First-principles data

pair of neutral Cu and Ag atoms in vacuum, lowest electronic state found, positive if the Ag end is positive by scalar-relativistic r2SCAN => dipole moment (0.3 Å apart) 0.32 D, dipole moment (0.35 Å apart) 0.15 D, dipole moment (0.4 Å apart) 1.12 D, dipole moment (0.45 Å apart) 2.07 D, dipole moment (0.5 Å apart) -0.36 D, dipole moment (0.6 Å apart) 0.51 D
gaseous Se(OEt)2, name: diethoxoselenium by ωB97M-V without VV10//ωB97X-D3(BJ) => dipole moment 0.77 D
gaseous AlMe3(C2H4), name: (ethylene)trimethylaluminium by ωB97M-V without VV10//ωB97X-D3(BJ) => dipole moment 2.26 D
gaseous Y(iPr-amd)3, iPr-amd: N,N'-diisopropylacetamidinato by PBE0-D3(BJ) => dipole moment 0.78 D, HOMO energy -5.39 eV, calculated HOMO-LUMO gap 5.12 eV, zero-point energy 1922.3 kJ/mol, standard entropy at 298 K 986 J/(mol K), harmonic wavenumber of the strongest infrared band 1571 cm-1
gaseous WHI(CO)5 by ωB97X-D3(BJ) => dipole moment 2.46 D
pair of neutral Be and Sr atoms in vacuum, lowest electronic state found, positive if the Sr end is positive by scalar-relativistic r2SCAN => dipole moment (1.4 Å apart) 4.97 D, dipole moment (1.5 Å apart) 4.49 D, dipole moment (1.6 Å apart) 4.18 D, dipole moment (1.8 Å apart) 4.37 D, dipole moment (2 Å apart) 5.25 D, dipole moment (2.2 Å apart) 6.23 D
pair of neutral Ca and Rb atoms in vacuum, lowest electronic state found, positive if the Rb end is positive by scalar-relativistic r2SCAN => dipole moment (0.25 Å apart) 3.89 D, dipole moment (0.3 Å apart) 2.83 D, dipole moment (0.35 Å apart) 1.97 D, dipole moment (0.4 Å apart) 0.63 D, dipole moment (0.45 Å apart) 0.53 D, dipole moment (0.5 Å apart) 0.75 D
gaseous Si(NHiPr)(OMe)3 by PBE0-D3(BJ) => dipole moment 0.97 D, HOMO energy -6.83 eV, calculated HOMO-LUMO gap 6.62 eV, zero-point energy 630.5 kJ/mol, standard entropy at 298 K 539 J/(mol K), harmonic wavenumber of the strongest infrared band 1150 cm-1
gaseous WCl2(OH)4 by PBE0-D3(BJ) => dipole moment 2.12 D, HOMO energy -8.40 eV, calculated HOMO-LUMO gap 4.82 eV, zero-point energy 152.8 kJ/mol, standard entropy at 298 K 428 J/(mol K), harmonic wavenumber of the strongest infrared band 654 cm-1
gaseous Ti(NMe2)(OH)3, name: (dimethylamido)trihydroxotitanium by ωB97M-V without VV10//ωB97X-D3(BJ) => dipole moment 1.35 D
an isolated pair of neutral Mg and P atoms, lowest electronic state found, positive if the P end is positive by scalar-relativistic r2SCAN => dipole moment (1.5 Å apart) -4.29 D, dipole moment (1.6 Å apart) -3.71 D, dipole moment (1.8 Å apart) -4.57 D, dipole moment (2 Å apart) -5.03 D, dipole moment (2.2 Å apart) -5.25 D
gaseous HfF4(AsH3), name: (arsine)tetrafluorohafnium by ωB97M-V without VV10//ωB97X-D3(BJ) => dipole moment 4.26 D
pair of neutral Ne and Pt atoms in vacuum, lowest electronic state found, positive if the Pt end is positive by scalar-relativistic r2SCAN => dipole moment (0.25 Å apart) 1.98 D, dipole moment (0.3 Å apart) 1.27 D, dipole moment (0.35 Å apart) 0.88 D, dipole moment (0.4 Å apart) 0.04 D, dipole moment (0.45 Å apart) -1.06 D, dipole moment (0.5 Å apart) -0.52 D
gaseous GaMe2(OH2), name: aquadimethylgallium by ωB97M-V without VV10//ωB97X-D3(BJ) => dipole moment 2.89 D
gaseous RhH(SiHCl2)(C2H4)Cp by ωB97X-D3(BJ) => dipole moment 4.64 D
gaseous Al2(tBu)4(N2H4)(N2H2), from the crystal with space group C2/c, 2 formula units per primitive cell by rev-vdW-DF2 => dipole moment 3.72 D, mean Al-N bond length 1.969 Å, mean Al-C bond length 2.017 Å
gaseous CH3N(CH3)Si(N(CH3)2)(SiH3)N(CH3)CH3 by ωB97X-D3(BJ) => dipole moment 1.64 D
gaseous InCp by PBE0-D3(BJ) => dipole moment 0.94 D, HOMO energy -6.61 eV, calculated HOMO-LUMO gap 5.97 eV, zero-point energy 217.6 kJ/mol, standard entropy at 298 K 312 J/(mol K), harmonic wavenumber of the strongest infrared band 795 cm-1
gaseous MoO2Br2 by PBE0-D3(BJ) => dipole moment 1.44 D, HOMO energy -9.21 eV, calculated HOMO-LUMO gap 5.38 eV, zero-point energy 22.5 kJ/mol, standard entropy at 298 K 359 J/(mol K), harmonic wavenumber of the strongest infrared band 1031 cm-1
gaseous IrOBr4, name: tetrabromooxoiridium by ωB97M-V without VV10//ωB97X-D3(BJ) => dipole moment 0.73 D
pair of neutral Ir and Tl atoms in vacuum, lowest electronic state found, positive if the Tl end is positive by scalar-relativistic r2SCAN => dipole moment (0.45 Å apart) 0.35 D, dipole moment (0.5 Å apart) 1.12 D, dipole moment (0.6 Å apart) 1.23 D, dipole moment (0.7 Å apart) 1.34 D, dipole moment (0.8 Å apart) 1.20 D, dipole moment (0.9 Å apart) 0.67 D
gaseous AsH2(NHMe) by PBE0-D3(BJ) => dipole moment 1.07 D, HOMO energy -6.92 eV, calculated HOMO-LUMO gap 6.52 eV, zero-point energy 184.1 kJ/mol, standard entropy at 298 K 304 J/(mol K), harmonic wavenumber of the strongest infrared band 2084 cm-1
gaseous HfEtCl3, name: trichloro(ethyl)hafnium by ωB97M-V without VV10//ωB97X-D3(BJ) => dipole moment 1.40 D
pair of neutral Te and I atoms in vacuum, lowest electronic state found, positive if the I end is positive by scalar-relativistic r2SCAN => dipole moment (1.4 Å apart) 1.16 D, dipole moment (1.5 Å apart) 1.21 D, dipole moment (1.6 Å apart) 1.23 D, dipole moment (1.8 Å apart) 1.20 D, dipole moment (2 Å apart) 1.04 D, dipole moment (2.2 Å apart) 0.75 D
gaseous Ru(C5H5)(CO)2I, from the crystal with space group P21/c, 4 formula units per primitive cell, an ordered model of a disordered crystal by rev-vdW-DF2 => dipole moment 5.96 D, lowest harmonic wavenumber 26 cm-1, mean Ru-I bond length 2.712 Å, mean Ru-C bond length 2.148 Å
pair of neutral I and Bi atoms in vacuum, lowest electronic state found, positive if the Bi end is positive by scalar-relativistic r2SCAN => dipole moment (1.5 Å apart) -1.59 D, dipole moment (1.6 Å apart) -1.61 D, dipole moment (1.8 Å apart) -1.44 D, dipole moment (2 Å apart) -0.98 D, dipole moment (2.2 Å apart) -0.29 D, dipole moment (2.4 Å apart) 0.53 D
gaseous TaClBr2, name: dibromochlorotantalum by ωB97M-V without VV10//ωB97X-D3(BJ) (remark: a ground state's spin is unsure) => dipole moment 0.87 D
gaseous In(allyl)3, name: tris(allyl)indium by ωB97M-V without VV10//ωB97X-D3(BJ) => dipole moment 1.61 D
gaseous Al(CH3)2I by ωB97X-D3(BJ) => dipole moment 2.25 D
pair of neutral Rb and Y atoms in vacuum, lowest electronic state found, positive if the Y end is positive by scalar-relativistic r2SCAN => dipole moment (0.3 Å apart) -1.28 D, dipole moment (0.35 Å apart) 0.41 D, dipole moment (0.4 Å apart) 0.23 D, dipole moment (0.45 Å apart) 0.06 D, dipole moment (0.5 Å apart) -0.49 D, dipole moment (0.6 Å apart) -1.46 D
gaseous WF3(NH2), name: amidotrifluorotungsten by ωB97M-V without VV10//ωB97X-D3(BJ) => dipole moment 3.30 D
gaseous WO, name: tungsten monoxide by ωB97M-V without VV10//ωB97X-D3(BJ) (remark: a ground state's spin is unsure) => dipole moment 2.37 D